Computed values

AlSi2O5F (space group P1); r²SCAN; ε∞ (r2SCAN) 2.33
RbSrCaCl5 (space group Ima2); r²SCAN; ε∞ (r2SCAN) 2.82
NO2 (space group R3m); r²SCAN; ε∞ (r2SCAN) 3.95
SrCuScSe3 (space group Cmcm); r²SCAN; ε∞ (r2SCAN) 7.72
Rb5S2Cl (space group P21/c); r²SCAN; ε∞ (r2SCAN) 2.99
dicalcium silicide (space group Fm-3m); r²SCAN; ε∞ (r2SCAN) 9.73
Ruddlesden-Popper cesium tetrachlorocadmate; r²SCAN; ε∞ (r2SCAN) 2.78
NbIBr3 (space group Cm); r²SCAN; ε∞ (r2SCAN) 6.30
Sr3In2P4 (space group Pnnm); r²SCAN; ε∞ (r2SCAN) 8.41
Ba2PCl (space group R-3m); r²SCAN; ε∞ (r2SCAN) 5.12
ThZrO4 (space group P-4m2); r²SCAN; ε∞ (r2SCAN) 5.00
RbZnPO4 (space group P21); r²SCAN; ε∞ (r2SCAN) 2.53
Tl6SCl4 (space group P4/mnc); r²SCAN; ε∞ (r2SCAN) 6.20
BaCuSF (space group P4/nmm); r²SCAN; ε∞ (r2SCAN) 5.03
BeGaBS4 (space group I-4); r²SCAN; ε∞ (r2SCAN) 5.99
Cs3Rb3Au2(N3)4 (space group C2/m); r²SCAN; ε∞ (r2SCAN) 3.52